Calculated properties

Compound	Space group	System	Theory	Remark	Result
orthorhombic ZnSiN2	Pna21	Ru substituting for Zn, 25% Ru	BEEF-vdW	-	net spin magnetic moment per cell 2 Bohr magnetons; maximum site-projected spin moment 1.445 Bohr magnetons
2H-molybdenum(IV) selenide	-	Pd substituting for Mo, 1 out of 8	rVV10	doubtful	net spin magnetic moment per cell 0.375 Bohr magnetons; maximum site-projected spin moment 0.251 Bohr magnetons
Y2SSe2	Cmcm	Sb substituting for S, 1 in 6	r2SCAN+rVV10	doubtful	net spin magnetic moment per cell 0.333 Bohr magnetons; maximum site-projected spin moment 0.117 Bohr magnetons
strontium selenate	#14	Sc substituting for Sr, 1 out of 4	LAK	-	net spin magnetic moment per cell 1 Bohr magnetons; maximum site-projected spin moment 0.327 Bohr magnetons
As1 Ga2 In2 Sb3	#6	Te substituting for Sb (site 3 of 3), 1 out of 12	r²SCAN	doubtful: the moment doesn't fit the electron count, so bands are partly filled on this k-mesh	net spin magnetic moment per cell 0.556 Bohr magnetons; maximum site-projected spin moment 0.047 Bohr magnetons
Al2Ge2O7	P21/m	neutral Al-on-Ge antisite (site 1 of 2), 44-atom cell	r2SCAN+rVV10	-	net spin magnetic moment per cell 1 Bohr magnetons; maximum site-projected spin moment 0.428 Bohr magnetons
rocksalt stannous telluride	#225	Rh substituting for Sn, 1 out of 16	r²SCAN	doubtful	net spin magnetic moment per cell 0.999 Bohr magnetons
Ba3 O9 Sr1 Ta2	#164	Rb substituting for Ba (12-fold site), x_Rb = 16.7%	TASK	-	net spin magnetic moment per cell 1 Bohr magnetons; maximum site-projected spin moment 0.105 Bohr magnetons
Al2 Ga5 In1 N8	#115	Si substituting for N (next to 1 Al and 3 Ga), 1 out of 16	TM	-	net spin magnetic moment per cell 1 Bohr magnetons; maximum site-projected spin moment 0.171 Bohr magnetons
Bi2 I1 In1 S4	#12	As substituting for S (next to 1 Bi and 2 In), 1 out of 24	PBEsol	-	net spin magnetic moment per cell 0.988 Bohr magnetons; maximum site-projected spin moment 0.231 Bohr magnetons
Ba3NiO4	R-3c	Re substituting for Ni, 1 in 4	PBEsol+U	-	net spin magnetic moment per cell 7 Bohr magnetons; maximum site-projected spin moment 1.525 Bohr magnetons
Ga7 In1 Se5 Te3	#156	Sn substituting for Ga (site 3 of 7), 1 out of 21	r2SCAN+D3(BJ)-ATM	doubtful	net spin magnetic moment per cell 0.309 Bohr magnetons; maximum site-projected spin moment 0.055 Bohr magnetons
Ba3 O4 Pt1	#139	neutral vacancy on the Pt sublattice, 32-atom supercell	LDA	doubtful	net spin magnetic moment per cell 0.417 Bohr magnetons; maximum site-projected spin moment 0.365 Bohr magnetons
ordered Cd$_{0.5}$Hg$_{0.5}$Te	#156	Au substituting for Hg (site 2 of 2), 1 out of 8	HSE06	doubtful	net spin magnetic moment per cell 0.000 Bohr magnetons; maximum site-projected spin moment 0.000 Bohr magnetons
S1 Se1 Zr1	#10	neutral vacancy on the S sublattice, 24-atom supercell	LDA	doubtful: the moment doesn't fit the electron count, so bands are partly filled on this k-mesh	net spin magnetic moment per cell 1.038 Bohr magnetons; maximum site-projected spin moment 0.192 Bohr magnetons
Ba2 Cu2 S5 U1	#12	neutral U-on-Cu antisite defect, 30-atom supercell	PBEsol	-	net spin magnetic moment per cell 10.99 Bohr magnetons; maximum site-projected spin moment 2.215 Bohr magnetons
Ba1 Cu3 O4	#65	As substituting for Cu (site 2 of 2), 1 out of 12	r²SCAN	doubtful: the moment doesn't fit the electron count, so bands are partly filled on this k-mesh	net spin magnetic moment per cell 3.745 Bohr magnetons; maximum site-projected spin moment 0.586 Bohr magnetons
calcium metavanadate	#15	Sn substituting for vanadium, 1 out of 8	r2SCAN+rVV10	-	net spin magnetic moment per cell 1 Bohr magnetons; maximum site-projected spin moment 0.817 Bohr magnetons
O4 Ti1 V1	#26	neutral vacancy on the Ti sublattice, 24-atom supercell	r2SCAN+D3(BJ)	-	net spin magnetic moment per cell 0.000 Bohr magnetons; maximum site-projected spin moment 0.000 Bohr magnetons
BaCoP2O7	P-1	Sb substituting for P (site 2 of 2), 1 in 8	r²SCAN	-	net spin magnetic moment per cell 12 Bohr magnetons; maximum site-projected spin moment 2.629 Bohr magnetons
Cd1 Cl6 In1 Rb1	#149	neutral Cl self-interstitial, 27-atom supercell	r2SCAN+D4	-	net spin magnetic moment per cell 1 Bohr magnetons; maximum site-projected spin moment 0.620 Bohr magnetons
LiInI4O12	-	Ge substituting for I (site 2 of 2) in a sheet, 1 in 8	PBEsol	-	net spin magnetic moment per cell 1 Bohr magnetons; maximum site-projected spin moment 0.308 Bohr magnetons
Cl6 Mn1 Na1 Tl2	#87	neutral vacancy on the Cl sublattice (next to 1 Mn), 30-atom supercell	r2SCAN+rVV10	-	net spin magnetic moment per cell 13 Bohr magnetons; maximum site-projected spin moment 4.364 Bohr magnetons
Cs1 H3 Mg1	#166	O substituting for H (site 1 of 2), x_O = 11.1%	AM05	-	net spin magnetic moment per cell 0.981 Bohr magnetons; maximum site-projected spin moment 0.235 Bohr magnetons
LiCa4B3N6	Im-3m	neutral B vacancy, 28-atom cell	PBEsol	-	net spin magnetic moment per cell 1 Bohr magnetons; maximum site-projected spin moment 0.282 Bohr magnetons
As1 In8 P6 Sb1	#38	neutral vacancy on the In sublattice (next to 1 As, 2 P and 1 Sb), 32-atom supercell	PBEsol+D3	doubtful	net spin magnetic moment per cell 0.214 Bohr magnetons; maximum site-projected spin moment 0.038 Bohr magnetons
As5 Ga4 In4 P3	#156	S substituting for P (next to 3 Ga and 1 In), 1 out of 9	PBEsol	doubtful	net spin magnetic moment per cell 0.247 Bohr magnetons; maximum site-projected spin moment 0.016 Bohr magnetons
ordered GaTe$_{0.5}$S$_{0.5}$	-	Zn substituting for Ga (next to 1 Ga, 1 S and 2 Te) in a sheet, 1 out of 16	GAM	-	net spin magnetic moment per cell 1 Bohr magnetons; maximum site-projected spin moment 0.127 Bohr magnetons
K1 P1 Se5 Ti1	#2	neutral P-on-Se antisite defect (site 4 of 4), 32-atom supercell	r2SCAN+D3(BJ)-ATM	-	net spin magnetic moment per cell 1 Bohr magnetons; maximum site-projected spin moment 0.330 Bohr magnetons
potassium chloroaurate	#14	Mg substituting for Au (site 1 of 2), 1 out of 4	r²SCAN	-	net spin magnetic moment per cell 1 Bohr magnetons; maximum site-projected spin moment 0.429 Bohr magnetons
copper monoxide	#131	Mo substituting for Cu, 1 out of 16	r2SCAN+rVV10	doubtful: the cells may be in different spin or electronic states, so their differences needn't come from the stated change	net spin magnetic moment per cell 2.254 Bohr magnetons
BaSrBiAt	R3m	K substituting for Sr, 1 in 7	PBEsol	doubtful	net spin magnetic moment per cell 0.500 Bohr magnetons; maximum site-projected spin moment 0.071 Bohr magnetons